Computed values

Calculations on Ta3Ni4 [I4/mmm, no. 139] with EAM (force field) (remark: doubtful: it relaxed to a cell whose proportions differ from the given one's by over 8%) yield an elastic constant C11 of 122.4 GPa, an elastic constant C12 of 144.4 GPa, an elastic constant C13 of 117.2 GPa, an elastic constant C33 of 168.7 GPa and an elastic constant C44 of 64.64 GPa.
With PET-MAD-S 1.6 (machine-learned potential), we obtain for Ag4InSnSb2 [P-4m2] an elastic constant C11 of 57.45 GPa, an elastic constant C12 of 50.61 GPa, an elastic constant C13 of 39.06 GPa, an elastic constant C33 of 53.91 GPa and an elastic constant C44 of 7.94 GPa.
With PET-MAD-S 1.6 (machine-learned potential), we obtain for CuSn2 [Fm-3m, no. 225] (cell parameters taken from IrSn2) an elastic constant C11 of 124.0 GPa, an elastic constant C12 of 56.89 GPa and an elastic constant C44 of -1.78 GPa.
With PET-OMat-S (machine-learned potential), we obtain for Pt2CoAl2 [I4/mmm, no. 139] an elastic constant C11 of 170.1 GPa, an elastic constant C12 of 184.1 GPa, an elastic constant C13 of 107.3 GPa, an elastic constant C33 of 328.3 GPa and an elastic constant C44 of 77.12 GPa.
With PBEsol, we obtain for Ni7Co [R-3m] (remark: doubtful: the cell is unstable against strain in DFT) an elastic constant C11 of 383.9 GPa, an elastic constant C12 of 183.6 GPa, an elastic constant C13 of 108.0 GPa, an elastic constant C33 of 460.8 GPa and an elastic constant C44 of 29.34 GPa.
Calculations on In3GaNAs3 [R3m] with MACE-MPA-0 (machine-learned potential) yield an elastic constant C11 of 46.67 GPa, an elastic constant C12 of 82.66 GPa, an elastic constant C13 of 38.79 GPa, an elastic constant C33 of 117.4 GPa and an elastic constant C44 of 15.85 GPa.
Calculations on FePtAl2 [P4/mmm, no. 123] with EAM (force field) yield an elastic constant C11 of 45.04 GPa, an elastic constant C12 of 116.6 GPa, an elastic constant C13 of 118.7 GPa, an elastic constant C33 of 213.2 GPa and an elastic constant C44 of 51.76 GPa.
With HSE06, we obtain for Sc5Ag4Si [P4/mmm, no. 123] an elastic constant C11 of 91.33 GPa, an elastic constant C12 of 97.50 GPa, an elastic constant C13 of 71.44 GPa, an elastic constant C33 of 114.9 GPa and an elastic constant C44 of 37.62 GPa.
With PET-OMAD-S (machine-learned potential), we obtain for Hg2CaGe [Fm-3m] (remark: doubtful: the cell is unstable against strain in DFT) an elastic constant C11 of 44.29 GPa, an elastic constant C12 of 54.20 GPa and an elastic constant C44 of 13.54 GPa.
With PET-MAD-S 1.6 (machine-learned potential), we obtain for Pb4ZnS5 [R-3m, no. 166] an elastic constant C11 of 59.12 GPa, an elastic constant C12 of 74.50 GPa, an elastic constant C13 of 49.74 GPa, an elastic constant C33 of 98.92 GPa and an elastic constant C44 of 27.81 GPa.
With SevenNet-l3i5 (machine-learned potential), we obtain for HfPd2NiGe2 [P-4m2, no. 115] an elastic constant C11 of 167.2 GPa, an elastic constant C12 of 145.8 GPa, an elastic constant C13 of 104.5 GPa, an elastic constant C33 of 257.2 GPa and an elastic constant C44 of -35.26 GPa.
Calculations on Pb2Lu2O5 [P4/mmm] with HISS+SOC (remark: doubtful: the cell is unstable against strain in DFT) yield an elastic constant C11 of 111.1 GPa, an elastic constant C12 of 222.5 GPa, an elastic constant C13 of 73.91 GPa, an elastic constant C33 of 142.5 GPa and an elastic constant C44 of 24.18 GPa.
Calculations on Ti2ZrC [P63/mmc] with PET-OMat-S (machine-learned potential) yield an elastic constant C11 of 159.7 GPa, an elastic constant C12 of 160.3 GPa, an elastic constant C13 of 60.58 GPa, an elastic constant C33 of 155.3 GPa and an elastic constant C44 of 23.69 GPa.
Calculations on Mo6AlSi [P4/mmm, no. 123] with r2SCAN (remark: doubtful: the cell is unstable against strain in DFT) yield an elastic constant C11 of 206.9 GPa, an elastic constant C12 of 291.1 GPa, an elastic constant C13 of 204.7 GPa, an elastic constant C33 of 291.9 GPa and an elastic constant C44 of 72.57 GPa.
With MACE-MPA-0 (machine-learned potential), we obtain for Co2RhAl [P4/mmm, no. 123] an elastic constant C11 of 189.0 GPa, an elastic constant C12 of 204.2 GPa, an elastic constant C13 of 133.2 GPa, an elastic constant C33 of 196.9 GPa and an elastic constant C44 of 108.3 GPa.
Calculations on BaRh2S6 [P-31m, no. 162] with PET-OMAD-S (machine-learned potential) yield an elastic constant C11 of 106.0 GPa, an elastic constant C12 of 97.43 GPa, an elastic constant C13 of 47.40 GPa, an elastic constant C33 of 117.1 GPa and an elastic constant C44 of 8.84 GPa.
Calculations on ZrMo2Se8 [P-3m1, no. 164] with rev-vdW-DF2 (remark: doubtful: the cell is unstable against strain in DFT) yield an elastic constant C11 of 29.81 GPa, an elastic constant C12 of 77.05 GPa, an elastic constant C13 of 17.39 GPa, an elastic constant C33 of 22.13 GPa and an elastic constant C44 of -7.80 GPa.
With PBEsol, we obtain for CuPtAgAl [F-43m, no. 216] (remark: doubtful: the cell is unstable against strain in DFT) an elastic constant C11 of 144.1 GPa, an elastic constant C12 of 180.2 GPa and an elastic constant C44 of 57.91 GPa.
With PBEsol, we obtain for Sr6IrO [P-31m] (on the lattice of Ba6IrO) an elastic constant C11 of 13.62 GPa, an elastic constant C12 of 2.72 GPa, an elastic constant C13 of 1.72 GPa, an elastic constant C33 of 46.04 GPa and an elastic constant C44 of 2.59 GPa.
With MACE-MPA-0 (machine-learned potential), we obtain for RhAgNiAl5 [P3m1, no. 156] an elastic constant C11 of 172.3 GPa, an elastic constant C12 of 104.1 GPa, an elastic constant C13 of 59.50 GPa, an elastic constant C33 of 185.7 GPa and an elastic constant C44 of 9.79 GPa.
Calculations on CsAgPtF6 [P312, no. 149] (cell parameters taken from RbAgPtF6) with PET-MAD-S 1.6 (machine-learned potential) yield an elastic constant C11 of -20.23 GPa, an elastic constant C12 of 119.9 GPa, an elastic constant C13 of 31.62 GPa, an elastic constant C33 of 28.06 GPa and an elastic constant C44 of 14.00 GPa.
Calculations on CaPt2ZnGe [P4/nmm, no. 129] (cell parameters taken from CaPt2ZnSi) with PET-OMat-S (machine-learned potential) yield an elastic constant C11 of 135.6 GPa, an elastic constant C12 of 84.32 GPa, an elastic constant C13 of 130.7 GPa, an elastic constant C33 of 174.3 GPa and an elastic constant C44 of 31.57 GPa.
Calculations on MoRu [Pm-3m, no. 221] with r2SCAN (remark: doubtful: the cell is unstable against strain in DFT) yield an elastic constant C11 of 215.2 GPa, an elastic constant C12 of 297.4 GPa and an elastic constant C44 of 109.6 GPa.
Calculations on Nd2S2Te [I4/mmm, no. 139] with PET-OMat-S (machine-learned potential) yield an elastic constant C11 of 64.42 GPa, an elastic constant C12 of 36.80 GPa, an elastic constant C13 of 18.25 GPa, an elastic constant C33 of 73.10 GPa and an elastic constant C44 of -24.15 GPa.
With PET-OMat-S (machine-learned potential), we obtain for La2Ir3CuGa4 [P-4m2, no. 115] an elastic constant C11 of 145.8 GPa, an elastic constant C12 of 87.85 GPa, an elastic constant C13 of 110.6 GPa, an elastic constant C33 of 144.5 GPa and an elastic constant C44 of -12.58 GPa.
With PET-OMat-S (machine-learned potential), we obtain for PbMg4Se2Te3 [I-4m2, no. 119] an elastic constant C11 of 51.32 GPa, an elastic constant C12 of 21.32 GPa, an elastic constant C13 of 30.60 GPa, an elastic constant C33 of 46.07 GPa and an elastic constant C44 of -57.25 GPa.
With PBEsol, we obtain for YAuTe2 [P-3m1, no. 164] (cell parameters taken from YAgTe2) an elastic constant C11 of 83.83 GPa, an elastic constant C12 of 43.12 GPa, an elastic constant C13 of 48.71 GPa, an elastic constant C33 of 105.0 GPa and an elastic constant C44 of 2.85 GPa.
With MACE-MPA-0 (machine-learned potential), we obtain for Ta3Al [P4/mmm, no. 123] (cell parameters taken from V3Al) an elastic constant C11 of 382.9 GPa, an elastic constant C12 of 390.8 GPa, an elastic constant C13 of 365.5 GPa, an elastic constant C33 of 578.1 GPa and an elastic constant C44 of 142.6 GPa.
Calculations on Pb2HgSnS4 [R-3m, no. 166] with PBEsol (remark: doubtful: the cell is unstable against strain in DFT) yield an elastic constant C11 of 70.83 GPa, an elastic constant C12 of 75.29 GPa, an elastic constant C13 of 51.54 GPa, an elastic constant C33 of 87.28 GPa and an elastic constant C44 of -13.80 GPa.
With PET-MAD-S 1.6+D3(BJ) (machine-learned potential), we obtain for CdPbF6 [R-3, no. 148] (remark: doubtful: the cell is unstable against strain in DFT) an elastic constant C11 of -0.86 GPa, an elastic constant C12 of 158.0 GPa, an elastic constant C13 of 45.23 GPa, an elastic constant C33 of 113.0 GPa and an elastic constant C44 of -92.30 GPa.
With PET-OMat-S (machine-learned potential), we obtain for PdTiNi2Ge2 [P-6m2, no. 187] an elastic constant C11 of -286.5 GPa, an elastic constant C12 of 652.9 GPa, an elastic constant C13 of 61.70 GPa, an elastic constant C33 of 281.3 GPa and an elastic constant C44 of -21.25 GPa.
Calculations on Sr3B2O6 [R-3c] with MACE-MPA-0 (machine-learned potential) yield an elastic constant C11 of 164.2 GPa, an elastic constant C12 of 102.2 GPa, an elastic constant C13 of 41.16 GPa, an elastic constant C33 of 76.46 GPa and an elastic constant C44 of -39.22 GPa.